DFT results

At the PBE level, tetragonal MoCrN$_2$ [#123] (remark: doubtful; without LO-TO splitting) shows a highest Γ-point phonon frequency of 479 1/cm. At the PBE level, tetragonal Al$_2$NiCo [#123] (at 3 GPa) shows a volume of 11.7 A^3/atom. According to rev-vdW-DF2, rhombohedral Tl$_2$GeCl$_3$I$_3$ [#160] (+1.5% (0001) biaxial strain) has an energy difference ΔE with respect to the unstrained lattice of 1.029 meV atom⁻¹ and an average in-plane stress (σ$_{xx}$ + σ$_{yy}$)/2 (tensile > 0) of 0.414 GPa. According to MACE-MPA-0 (machine-learned potential), orthorhombic NiCoMn$_2$P$_2$ [#31] ((001) plane strained biaxially by +4.5%, remaining dimensions unchanged) has an energy difference ΔE with respect to the unstrained lattice of 38.21 meV atom⁻¹ and an average in-plane stress (σ$_{xx}$ + σ$_{yy}$)/2 (tensile > 0) of 10.67 GPa. According to HSE06, Pb2ZrTiO6 [Pmm2] (+2.4% biaxial strain in the (010) plane, other dimensions held) has a calculated direct band gap of 3.757 eV. At the PBEsol0 level, Sc2AlN3 [P-3m1] (-1.6% uniaxial strain along [0001]) shows a calculated direct band gap of 3.641 eV. At the PBE level, CdZnSn2O6 [R3] shows an E$_{form}$ of -1.45 eV atom⁻¹. At the revTPSS level, tetragonal ThGe$_2$ [#141] ((001) plane strained biaxially by -2.25%, remaining dimensions unchanged) shows a D(E) averaged from about 0.2 eV below to about 0.2 eV above E$_F$ of 0.471 states/eV per atom. At the WC level, NaLiBi2O6 [R3] shows an electron effective mass m* of 0.32 mₑ. At the PW91 level, a nanosheet of GeSSe (biaxial in-plane strain ε = +3%) shows an energy difference ΔE with respect to the unstrained lattice of 18.64 meV atom⁻¹ and an average in-plane stress (tensile positive) of 2.568 N/m. According to revPBE, tetragonal Cu$_3$Ir$_3$Mn$_2$ [#115] (at 15 GPa) has a D(E) averaged from about 0.2 eV below to about 0.2 eV above E$_F$ of 0.663 states/eV per atom, a spin polarization near the Fermi level of 38.84 % and a maximum site-projected spin moment of 2.970 μB. According to optB86b-vdW, tetragonal GaCo$_3$Mn$_3$Ge [#99] has a volume of 11.7 A^3/atom. According to r²SCAN, rhombohedral Fe$_6$Ta$_7$ [#166] has a D(E) averaged from about 0.4 eV below to about 0.4 eV above E$_F$ of 0.833 states/eV per atom, a spin polarization near the Fermi level of 3.92 % and a maximum site-projected spin moment of 1.912 μB. At the PBEsol level, orthorhombic Sn$_2$SiGeSe$_8$ [#47] shows an E$_{form}$ of -0.05 eV atom⁻¹. At the WC level, Mg7SeSTe5 [Cm, No. 8] shows a volume of 30.8 A^3/atom. At the PBEsol level, a nanosheet of WSSe shows an average nearest-neighbour interatomic distance of 2.444 angstrom, a thickness excluding van der Waals radii of 3.243 angstrom, a cell parameter a of 3.208 angstrom and a mean W-site bond distance (CN = 6) of 2.463 angstrom.